DFT results

one Hf atom filling a single Al vacancy in the top atomic layer of the Al-terminated (100) facet of NiAl / RPBE on rescaled rev-vdW-DF2 geometries (remark: the same calculation in rev-vdW-DF2 missed its lab check on pure metals) / segregation energy (from the like site 5.7 Å deep, negative if this site is favored) -0.69 eV
V_O–2F complex near the Al2O3/As-terminated In0.5Ga0.5As(001) interface, 1.0 Å from the upper As-terminated (001) face of In0.5Ga0.5As, interface 1, into amorphous Al2O3 / r2SCAN meta-GGA (remark: one site in one model; includes a wider rearrangement of the stack; not checked against measurements) / binding energy (positive if bound) relative to 2 free F atoms (charge 0 before and after) 11.45 eV / binding energy (positive if bound) relative to 2 free F atoms (Fermi level at the VBM of In0.5Ga0.5As) 11.45 eV / binding energy (positive if bound) relative to 2 free F atoms (Fermi level at mid-gap of In0.5Ga0.5As) 11.45 eV / binding energy (positive if bound) relative to 2 free F atoms (Fermi level at the CBM of In0.5Ga0.5As) 11.45 eV
rutile GeO2, copper substituting for germanium (Cu_Ge), charge 0, spin 3/2, about Cs symmetry, nucleus: Ge with 6 O at 1.82 to 1.97 Å, 2.95 Å from the atom with the most spin / r2SCAN on HSE06 geometries / quadrupole coupling eQVzz/h of ⁷³Ge 20.1 MHz / net spin on the atom (in its Voronoi cell) -0.008 electrons
GaSb, bismuth substituting for gallium (Bi_Ga) / HSE06 hybrid DFT / distance from the Bi atom to its nearest neighbour, Sb (charge +2) 2.87 Å / displacement of the Bi atom from the lattice site (charge +2) 0.13 Å / distance from the Bi atom to its nearest neighbour, Sb (charge +1) 2.89 Å / displacement of the Bi atom from the lattice site (charge +1) 0.04 Å / distance from the Bi atom to its nearest neighbour, Sb (charge 0) 2.93 Å / displacement of the Bi atom from the lattice site (charge 0) 0.64 Å
(01-12) facet of InF3, ligand transfer F* + Ga(NMe2)3 → NMe2* + GaF(NMe2)2, which hands NMe2 to a top In atom (originally bonded to 6 F), surface unit cell of 1.17 nm² / r2SCAN+rVV10 (remark: not checked against measurements) / adsorption energy before reaction (negative if bound) -3.05 eV / reaction energy (from the separated reactants to the adsorbed products, before desorption) -2.33 eV / reaction energy (from the separated reactants to the separated products, in the surface's lowest form found) -0.45 eV
cubic Y2O3 (Ia-3, no. 206), bismuth substituting for yttrium (Bi_Y), net charge +2, on the yttrium lattice site with 6 Y–O bonds of 2.28 Å / r2SCAN meta-GGA (remark: such values missed their lab check, which had only other elements) / initial-state Y 3d binding-energy shift from the perfect crystal (mean over 6 atoms 3.6 Å from the defect's centre) 0.68 eV / initial-state Y 3d binding-energy shift from the perfect crystal (mean over 3 atoms 4.0 Å from the defect's centre) 0.53 eV
a-In–Ga–Zn–O with cation ratio In:Ga:Zn = 1:2:1, O atom (bonded to 1 Ga and 2 Zn at 1.82 to 1.93 Å) (the lower in coupling of 2 such), pristine, quenched model 6 / r2SCAN with semicore states (remark: such values missed their lab check; a learned potential made the glass) / quadrupole coupling C_Q of ¹⁷O 4.83 MHz
bare AlN(10-10), C atom (bonded to H and 2 C; one of 3 alike) of adsorbed RuCp2 (with a ligand detached from its metal), coverage 1.08 per nm² / r2SCAN on r2SCAN+rVV10 geometries (remark: partly dissociated, with a bond stretched by over 18%) / Bader charge of C (ground state) -0.15 e / Bader charge of C (with the core hole, counting its charge) -1.22 e / adsorbate's gain of Bader electrons with the core hole (which overstates the charge transfer) 0.23 / range of the initial-state C 1s shifts over the like atoms (highest less lowest) 0.09 eV